Computed values

cadmium(II) telluride by GLLB-SC => harmonic mean of the directional hole effective masses 0.192 m_e; vs experiment: hole mass 0.66 m_e (zincblende)
Lu$_{4}$AlNbO$_{10}$ [Cc], (001)-plane biaxial strain: +3% by r2SCAN+D3(BJ) => harmonic mean of the directional hole effective masses 3.534 m_e
InGaAlP3 [Cm], -4.5% uniaxial strain along [010], other dimensions held by DFT (PBE) => harmonic mean of the directional hole effective masses 0.265 m_e, total energy per atom referenced to zero strain 20.94 meV atom⁻¹, tension-positive uniaxial stress -6.762 GPa
LaYO3 [R-3c] by MS2 => harmonic mean of the directional hole effective masses 0.977 m_e